{"formula": "Ca2YAu2AgIn3", "sg": "Cm", "case": "Hf_Ca center, 1 in every 6 substituted", "xc": "AM05", "density of states within about 0.4 eV of the Fermi level [states/eV per atom]": 0.470}
{"formula": "OsO2Cl2", "sg": "Fmmm", "xc": "r2SCAN+D3(BJ)", "remark": "doubtful: the average over energy may be far from the value at the Fermi level itself, and can even change the other way", "density of states within about 0.4 eV of the Fermi level [states/eV per atom]": 0.642}
{"formula": "ZnGeTe", "sg": "P3m1", "xc": "DFT-HSE06", "density of states within about 0.4 eV of the Fermi level [states/eV per atom]": 0.316}
{"formula": "Ba2Ga3Sn", "sg": "Pmm2", "xc": "DFT-r2SCAN", "density of states within about 0.4 eV of the Fermi level [states/eV per atom]": 0.419}